PBEsol ΔSCF on r²SCAN geometries run on monoclinic HfO2 (space group P21/c), vacancy of O, charge +2, on the O site with 3 Hf at 2.04 to 2.14 Å, atom: Hf with 6 O at 2.02 to 2.19 Å, 2.3 Å from the defect (remark: such values missed their lab check, which had only other elements; the frozen core may make Hf's shifts 10 to 20% too large) finished: core-level Hf 4f binding-energy shift (relative to the perfect crystal) = 0.60 eV
HSE06 ΔSCF run on a-HfO2 on a-SiO2, Hf atom (bonded to 5 O at 1.96 to 2.31 Å and 1 Hf at 3.63 Å; 2.1 Å from the defect's centre; 0.9 Å into the amorphous HfO2 from the interface) at an O vacancy (charge 0; 2.7 Å into the amorphous HfO2 from the interface) in a stack (remark: atoms' shifts narrowly missed their lab check; one small model of the interface; the frozen core made Hf's shifts 21% too large in test molecules) finished: core-level Hf 4f binding-energy shift (relative to the same atom without the defect) = -0.83 eV